compound & case & theory & remark & ionization potential [eV] \\
\hline
BiInSb₄Se₆Te₃ & ultrathin sheet, biaxial in-plane strain ε = +2.4% & GGA-PBEsol & doubtful & 5.52 \\
InGaNb2S4Se4 & sheet & r²SCAN & doubtful & 5.75 \\
CdSnSe₂ & ultrathin sheet & GGA-PBE & doubtful & 5.50 \\
MoSe₂ & ultrathin sheet & r2SCAN+SOC & - & 5.41 \\
InSbSe₂Te & ultrathin sheet & r2SCAN+rVV10 & doubtful & 5.83 \\
Ga₂ScLi₃S₆ & ultrathin sheet & r2SCAN+rVV10 & - & 7.23 \\
GeSb₂Se₂Te₂ & ultrathin sheet, biaxial in-plane strain ε = -1.5% & RPBE & doubtful & 5.43 \\
Tl2ClI & sheet, +1.5% biaxial strain in its plane & HSE06@PBE & doubtful & 5.65 \\
Zr₂Se₃S₃ & ultrathin sheet, biaxial in-plane strain ε = -1% & GGA-PBE & doubtful & 5.00 \\
BN & sheet, +1.5% biaxial strain in its plane & HSEsol & - & 6.75 \\
Al₂BeS₄ & ultrathin sheet & GGA-PBEsol & - & 5.17 \\
CrSnTe3 & sheet & RPBE & - & 4.68 \\
GeSe & ultrathin sheet & RPBE & doubtful: it relaxed to a cell whose proportions differ from the given one's by over 8% & 4.92 \\
In₂BaTe₄ & ultrathin sheet & PBE0@PBE & - & 6.39 \\
MoSeTe & ultrathin sheet & HSE & doubtful & 5.14 \\
SnSb₂Te₄ & ultrathin sheet, biaxial in-plane strain ε = +2% & HSE06@PBE & doubtful: the k-points may have missed a band edge, or a crossing of bands & 5.12 \\
BaSb₂Te₄ & ultrathin sheet & GGA-PBEsol & - & 5.35 \\
Mo₂SSe₃ & ultrathin sheet, uniaxially strained by -3% along a shortest lattice vector & GGA-PBEsol & doubtful & 5.27 \\
Bi₅SbSeTe₈ & ultrathin sheet, uniaxially strained by -0.75% along a shortest lattice vector & PBE0@PBE & - & 5.77 \\
ZrHfS₂Se₂ & ultrathin sheet, biaxial in-plane strain ε = +3% & GGA-PBE & doubtful & 6.11 \\
GaSe & ultrathin sheet, biaxial in-plane strain ε = +1.5% & r²SCAN & - & 5.98 \\
Zn₃CdO₄ & ultrathin sheet & WC & doubtful & 5.17 \\
SnPtS2Se2 & sheet & GGA-PBEsol & - & 5.92 \\
Bi2SeTe2 & sheet & PBE0@PBE & - & 5.98 \\